With PET-OMAD-S+D3(BJ) (machine-learned potential), we obtain for BaTeBr (space group Immm, orthorhombic) a formation energy of -1.83 eV per atom.
Calculations on Ca₂Ge₂Te₃Se (space group Pm, monoclinic) with r²SCAN yield a volume of 28.7 Å³ per atom.
Calculations on BaSbAs (space group Amm2, orthorhombic) with PET-MAD-S 1.6 (machine-learned potential) yield a formation energy of -0.96 eV per atom.
Calculations on Zr2Fe2Al (space group Immm) with r²SCAN yield a longest distance from Al to its first shell of neighbours of 2.547 Å.
With HSE, we obtain for W2Nb2CN3 (space group Amm2) a calculated band gap of 0.00 eV.
With GGA-PBEsol, we obtain for Rh₃Ni (space group P-6m2, hexagonal) (remark: not the ground state; doubtful) a lowest optical phonon at the zone centre (negative if imaginary) of 101.5 cm⁻¹, a resistivity from phonons at 300 K (in the basal plane) of 12.41 μΩ cm, a resistivity from phonons at 300 K (along c) of 10.55 μΩ cm, an electron-phonon coupling constant λ of 0.390 and an electrons' mean free path at 300 K of 4.454 nm.
Calculations on La₃Y₂LuSe₃S₃ (space group Cm, monoclinic) with GGA-PBEsol yield a longitudinal speed of sound in a polycrystal of 4.691 km/s, a transverse speed of sound in a polycrystal of 2.537 km/s and an elastic Debye temperature of 294.8 K.
In experiments on ZnWO4 (P2/c), the formation enthalpy is -293 kcal/mol (298 K). With r²SCAN, we obtain for monoclinic zinc tungstate a formation energy of -2.14 eV per atom.
With HSE, we obtain for BaCu₃In (space group I4mm, tetragonal) (at the lattice parameters of BaAg₃In) a density of states within about 0.2 eV of the Fermi level of 0.347 states/eV per atom.
With HSE, we obtain for MgHg₆Se₅Te₂ (space group R3m, rhombohedral) (-1.6% isotropic strain within the (0001) plane) an energy relative to the unstrained cell of 4.062 meV/atom and a mean in-plane stress, positive in tension of -1.320 GPa.
Calculations on Sn₂S₃Te (space group P3m1, trigonal) with HSE12s yield a calculated band gap of 0.00 eV.
With r²SCAN, we obtain for Ca₂CdO₃ (space group P-3m1, trigonal) a density of 4.893 g/cm³, a mean distance to the nearest neighbour of 2.379 Å, a lattice constant a of 3.396 Å, a lattice constant c of 8.173 Å and a mean distance from the Ca site to its 6 nearest neighbours of 2.388 Å.